Simulation summary

VMoB4 (P6/mmm, #191) / OFR2 / E_f: -0.50 eV/atom
Ti2S3Te (Pmn21, #31) / DFT-LDA / DOS near EF (about ±0.4 eV): 0.430 states/eV per atom
Ti4Se5 (I4/m, #87) / MACE-MPA-0 (machine-learned potential) (remark: without LO-TO splitting) / top zone-centre optical mode: 190 cm^-1
RuW4Ta (Cmm2, #35) / DFT (PBEsol) / E_f: 0.02 eV/atom
Ga5InAs5Sb (P3m1, #156) / DFT (PBEsol) (remark: without LO-TO splitting) / top zone-centre optical mode: 260 cm^-1
HfWSi2 (P21/m, #11) / HSE06 hybrid DFT / volume per atom: 15.5 Å³/atom
Ta2Si (I4/mcm, #140) / r2SCAN meta-GGA / DOS near EF (about ±0.4 eV): 0.547 states/eV per atom
Pb2BiSbSe5 (Cm) / PET-MAD-S 1.6 (machine-learned potential) (remark: without LO-TO splitting) / top zone-centre optical mode: 184 cm^-1